According to optB88-vdW on rev-vdW-DF2 geometries, an ordered monolayer of the thiol C12H23F3S (R-SH → RS* + H*, R = 12,12,12-trifluorododecyl, H* on a surface anion) on clean GaN(10-10) (2-molecule cell, 2.43 molecules/nm²) (remark: this kind of calculation missed its lab check; such changes were mostly too negative) has a change in work function on coating (the step in the vacuum level, with no band bending) of -0.58 eV.

At the rev-vdW-DF2 level, an ordered monolayer of the amine C18H39N (R-NH2 → RNH2*, R = octadecyl) on bare rutile SnO2(110) (2.33 molecules per nm², 1 per cell) (remark: this kind of calculation missed its lab check; sensitive to the slab's thickness; such changes were mostly too negative) shows a change in work function on coating (the step in the vacuum level, with no band bending) of -2.18 eV.

At the r2SCAN+rVV10 on rev-vdW-DF2 geometries level, an ordered monolayer of the carboxylic acid C12H24O2 (R-COOH → RCOO* + ½ H2, R = undecyl) on Rh(111) (clean surface) (1-molecule cell, 4.02 molecules/nm²) (remark: this kind of calculation missed its lab check; such changes were mostly too negative) shows a change in work function on coating of -1.42 eV.

According to r2SCAN+rVV10 on rev-vdW-DF2 geometries, an ordered monolayer of the thiol C7H8S (R-SH → RS* + ½ H2, R = benzyl) on Ta(110) (clean surface) (2-molecule cell, 5.21 molecules/nm²) (remark: this kind of calculation missed its lab check; such changes were mostly too negative) has a change in work function on coating of -2.34 eV.

At the BEEF-vdW on rev-vdW-DF2 geometries level, an ordered monolayer of the carboxylic acid C7H6O2 (R-COOH → RCOO* + H*, R = phenyl, H* on a surface anion) on clean AlN(10-10) (1-molecule cell, 3.24 molecules/nm²) (remark: this kind of calculation missed its lab check; such changes were mostly too negative) shows a change in work function on coating (the step in the vacuum level, with no band bending) of -1.69 eV.

According to rev-vdW-DF2, an ordered monolayer of the phosphonic acid C11H25O3P (R-PO(OH)2 → RPO3H* + H*, R = undecyl, H* on a surface anion) on bare wurtzite ZnO(10-10) (2.98 molecules per nm², 1 per cell) (remark: this kind of calculation missed its lab check; such changes were mostly too negative) has a change in work function on coating (the step in the vacuum level, with no band bending) of -0.59 eV.

According to optB88-vdW on rev-vdW-DF2 geometries, an ordered monolayer of the alkyne C20H38 (R-C≡CH → RCC* + ½ H2, R = octadecyl) on bare RuAl(110) (3.19 molecules per nm², 2 per cell) (remark: this kind of calculation missed its lab check; r2SCAN+rVV10's magnetism here may be an artefact; such changes were mostly too negative; noisy by about 0.05 eV) has a change in work function on coating of -1.08 eV.

According to BEEF-vdW on rev-vdW-DF2 geometries, an ordered monolayer of the sulfonic acid C12H26O3S (R-SO3H → RSO3* + H*, R = dodecyl, H* on a surface anion) on unpassivated (110) face of rutile-structured TiO2 (2-molecule cell, 5.23 molecules/nm²) (remark: this kind of calculation missed its lab check; sensitive to the slab's thickness; such changes were mostly too negative; not every molecule is bonded to the surface; protons moved, so the layer isn't quite the equation's product) has a change in work function on coating (the step in the vacuum level, with no band bending) of -1.08 eV.

At the BEEF-vdW on rev-vdW-DF2 geometries level, an ordered monolayer of the thiol C8H18S (R-SH → RS* + H*, R = octyl, H* on a surface anion) on clean MgO(100) (2-molecule cell, 4.55 molecules/nm²) (remark: this kind of calculation missed its lab check; such changes were mostly too negative; protons moved, so the layer isn't quite the equation's product) shows a change in work function on coating (the step in the vacuum level, with no band bending) of 0.76 eV.

According to optB88-vdW on rev-vdW-DF2 geometries, an ordered monolayer of the sulfonic acid C18H38O3S (R-SO3H → RSO3* + ½ H2, R = octadecyl) on Au(111) (clean surface) (1-molecule cell, 3.43 molecules/nm²) (remark: this kind of calculation missed its lab check; such changes were mostly too negative; noisy by about 0.05 eV; without the herringbone reconstruction) has a change in work function on coating of 0.77 eV.

At the r2SCAN+rVV10 on rev-vdW-DF2 geometries level, an ordered monolayer of the carboxylic acid C8H8O2 (R-COOH → RCOO* + ½ H2, R = benzyl) on clean TiN(100) (2-molecule cell, 4.48 molecules/nm²) (remark: this kind of calculation missed its lab check; such changes were mostly too negative) shows a change in work function on coating of 0.40 eV.

According to optB88-vdW on rev-vdW-DF2 geometries, an ordered monolayer of the alkyne C10H18 (R-C≡CH → RCC* + ½ H2, R = octyl) on bare Ag(111) (4.63 molecules per nm², 1 per cell) (remark: this kind of calculation missed its lab check; such changes were mostly too negative; noisy by about 0.05 eV) has a change in work function on coating of -1.56 eV.

According to BEEF-vdW on rev-vdW-DF2 geometries, an ordered monolayer of the phosphonic acid C11H25O4P (R-PO(OH)2 → RPO3H* + ½ H2, R = 11-hydroxyundecyl) on bare Al(111) (3.63 molecules per nm², 1 per cell) (remark: this kind of calculation missed its lab check; such changes were mostly too negative; a thicker slab binds a little more weakly) has a change in work function on coating of -0.77 eV.